gaseous Sn(vinyl), name: vinyltin by binary-encounter-Bethe (BEB) theory on Hartree-Fock orbitals with an ωB97M-V threshold (remark: not checked against measurements) → peak total electron-impact ionization cross section 9.99 Å², electron energy at the peak of the ionization cross section 56 eV
β-Ga2O3 (C2/m), interstitial F by DD-RSH-CAM → distance from the F atom to its nearest neighbour, Ga (charge -1) 1.89 Å
amorphous In-Ga-O with In:Ga = 1:1, Ga atom (neighbours O at 1.81, 1.85 and 1.86 Å; H at 1.58 Å; nearest metal Ga at 2.98 Å; 1.58 Å from the defect) at an O vacancy holding one H (charge -1; as H on metal; the missing O was bonded to 2 In and 1 Ga; nearest metals Ga at 1.7 Å, In at 2.3 Å, In at 2.4 Å, Ga at 3.1 Å and In at 3.2 Å) by DFT-r2SCAN (remark: such values missed their lab check; a learned potential made the glass; metals trap two of the electrons, and in HSE06 such forms are almost never as stable as charge +1) → quadrupole coupling C_Q of ⁷¹Ga -9.1 MHz, field-gradient asymmetry η 0.42
amorphous In-Ga-Zn oxide (In:Ga:Zn = 1:3:2), O atom (of a hydroxyl; neighbours Zn at 1.97 Å (which has 4 O), In at 2.11 Å (6 O); H at 0.984 Å; 0.98 Å from the defect) at interstitial H (charge +1; as a hydroxyl; nearest metals Zn at 2.5 Å, In at 2.7 Å, Zn at 2.8 Å, Ga at 3.0 Å and Zn at 3.0 Å) by LAK ΔSCF on r2SCAN geometries (remark: a learned potential made the glass; without the cell's charged background, about 0.2 eV higher per unit of positive charge) → core-level O 1s binding-energy shift (relative to its element's mean in the defect-free film) 1.26 eV
Si(100)-(2×1), with one OH and one H on each dimer, and every OH on the same side of the row versus amorphous HfO2 with 6.7 OH per nm², initial uptake of MoO2Cl2 after the inhibitor butanethiol (100 Pa; a layer with a one-molecule gap in each cell wherever it stays), precursor at 10 Pa by transition-state theory on r2SCAN+rVV10 (no better than guessing on published processes) (remark: this method missed its lab check on sticking probabilities; first steps on ideal surfaces, not a film's selectivity; one patch of a glass that a learned potential made; this approach missed its lab check on selectivity) → log10 of the uptake rate on hydroxylated Si over that on HfO2 (250 °C) -2.6
fluorinated α-Al2O3 (0001) surface with an F coverage of 15.3 nm⁻², ligand transfer F* + SiCl4 → Cl* + SiFCl3, which hands Cl to a top Al atom (originally bonded to 3 O and 3 F), 1.37 nm² supercell by r2SCAN+rVV10 → Cl-Al distance at the transition state (a bond that the reaction forms) 2.20 Å, Si-F distance at the transition state (a bond that the reaction forms) 1.82 Å, Si-Cl distance at the transition state (a bond that the reaction breaks) 2.42 Å, F-Al distance at the transition state (a bond that the reaction breaks) 1.81 Å, lower bound on the transition state's imaginary frequency 59 cm-1
the gas-phase reaction SiF3(NH2) → SiF3 + NH2 by a collision-limit estimate on ωB97M-V//PBE0-D3(BJ) (remark: not checked against measurements) → log10 of an upper bound on the high-pressure rate constant in s⁻¹ (200 °C) -37.6, log10 of an upper bound on the high-pressure rate constant in s⁻¹ (300 °C) -27.9, log10 of an upper bound on the high-pressure rate constant in s⁻¹ (400 °C) -21.1
α-quartz silica, Pt_i center, total magnetic moment 0 μB for q = 0 and 1 μB for q = -1 by DFT-HSE06 (remark: one charge is never the lowest (negative U); one vibration describes it poorly; such barriers missed their lab check, and real ones can be far lower) → classical capture barrier from the configuration-coordinate curves (electron capture at charge 0) 0.09 eV
RuAl(110) (clean surface), F atom (bonded to Al of the surface; one of 2 alike) of reacted ClF3 (split into Cl (on Al and Ru), F (on Al and Ru) and 2 × F (on Al)), adsorbed at an areal density of 1.00/nm² by RPBE ΔSCF on r2SCAN+rVV10 geometries (remark: its lab check passed, but had no case like this; other products may be lower) → core-level F 1s binding energy (from the Fermi level, calibrated to one measured line) 684.06 eV
cubic yttrium oxide, Ag_i center by DFT-HSE06 (remark: a lower state may be missing; the guest may have taken a host atom's site; the carriers may be the host's own; less sure for a partly filled d or f shell; the host's gap may be too narrow; this method missed its lab check) → transition level above valence band (+1/-1) 4.35 eV, transition level below conduction band (+1/-1) 1.30 eV
reaction [TiF2(H2O)4]⁺ + F⁻ ⇌ [TiF3(H2O)3] + H2O in aqueous solution by r2SCAN-D4/SMD//B3LYP-D4 with no outer waters (remark: the same calculation in ωB97M-V/SMD missed its lab check; the method's mean absolute error on like measurements is 8.8 log units) → log10 of the binding constant at 25 °C 17.7
amorphous In-Ga oxide (In:Ga = 1:5), Ga atom (bonded to 4 O; to 5 O without the defect; 2.48 Å from the defect) at an O vacancy (charge +2; the missing O was bonded to 4 Ga; nearest metals Ga at 2.2 Å, Ga at 2.2 Å, Ga at 2.5 Å, Ga at 2.7 Å and Ga at 3.5 Å) by HSE06 on r2SCAN geometries (remark: such values missed their lab check; a learned potential made the glass) → quadrupole coupling C_Q of ⁷¹Ga 32.1 MHz
loss of one O atom from adsorbed RuO2 to the Ru(10-11) surface, leaving RuO* and O* by optB88-vdW//rev-vdW-DF2 (remark: the same calculation in rev-vdW-DF2 missed its lab check) → activation barrier from the adsorbed reactant 0.69 eV, energy of the transition state relative to the gas-phase reactant -5.43 eV
polar orthorhombic HfO2 (space group Pca2_1) with 3.12% of the cations replaced by Ta and 1.56% of the anions replaced by N, at zero stress, single quasirandom Hf31TaO63N supercell without domain walls, tensor axes: 1 long axis, 3 along P (P = 0 in fluorite) by DFT-HSE06 (remark: not checked against measurements) → piezoelectric constant d33 -1.5 pm/V, piezoelectric constant d31 -4.3 pm/V, piezoelectric constant d32 -1.6 pm/V, piezoelectric constant d15 -3.7 pm/V, piezoelectric constant d24 5.7 pm/V, piezoelectric constant d33,f of a clamped film (along c) -3.05 pm/V
hexagonal molybdenum ditelluride, Cl_Te center by r2SCAN+rVV10 → Bader charge of the Cl atom (defect charge +1) -0.61 e
neutral Cl atom interacting with a neutral Mo atom in vacuum, lowest-energy state found, with respect to the isolated atoms by scalar-relativistic r2SCAN (remark: not checked against measurements) → interaction energy (2 Å apart) -2.983 eV
gaseous TeS, name: tellurium monosulfide by ωB97M-V//ωB97X-D3(BJ) (remark: not checked against measurements) → vertical ionization energy 8.72 eV, adiabatic ionization energy 8.68 eV, vertical electron affinity 1.90 eV, anion vertical detachment energy 2.13 eV
gaseous CoBr3 by ωB97M(2)//PBE0-D3(BJ) → energy of the broken-symmetry triplet relative to the quintet 75.6 kJ/mol
tin-doped tetragonal-phase HfO2 (P42/nmc), doping level 12.5% of cation sites, fully relaxed Hf28Sn4O64 supercell, one special quasi-random structure by DFT (LDA) (remark: not checked against measurements; the tetragonal cell is distorted, and is tetragonal only on average) → mean optical permittivity 5.13
dissociative attachment process e + RuOBr3 → Br + RuOBr2⁻ in the gas phase by B2GP-PLYP-D3(BJ)//ωB97X-D3(BJ) (remark: not checked against measurements) → thermochemical threshold energy at 0 K -0.77 eV
gas-phase ligand exchange Ni(CH2CHCH2)Cp + AlCl3 → NiCpCl + Al(CH2CHCH2)Cl2 by PBE0-D3(BJ)//ωB97X-D3(BJ) (remark: not checked against measurements; spin-contaminated) → transition-state enthalpy at 298 K (relative to the separated reactants, singlet path, step 1 of 2) -43.3 kJ/mol
the aqueous cleavage of the Si-O bond of SiF3-OB(OH)3⁻ (a cluster model of borosilicate glass) by acid hydrolysis with H3O⁺, 3 further explicit waters, etchant at 1 mol/L, associative path by B3LYP-D4/C-PCM (remark: this method missed its lab check) → Gibbs energy rise at 25 °C (between the two points that set ωB97M-V's barrier) 28.1 kJ/mol
iridium (Fm-3m, no. 225), complex of substitutional Al_Ir with off-centre O_Ir, cell with 108 lattice sites, actual separation 4.85 Å, nominal site separation 4.72 Å, no bridging host atom, O 3-fold coordinated to Ir by PBEsol on rescaled r2SCAN geometries (remark: the same calculation in r2SCAN missed its lab check on indium's pairs in Cu and Ag; may include binding to the vacancy beside O) → binding energy (positive if they attract) -0.025 eV
amorphous InGaZnO4 with an OH coverage of 6.9 nm⁻², etch step *Ga + *OH + HF(g) + H2O(g) → *Ga-F + H2O(g) + H2O(g) (HF turning OH into H2O, with H2O as the proton's relay, with its F going to Ga), 1.16 nm² supercell by r2SCAN+rVV10 (remark: one patch of a glass that a learned potential made; the surface is metastable, as it has a lower form) → Ga-F distance in the product between the atoms that were meant to bond 3.71 Å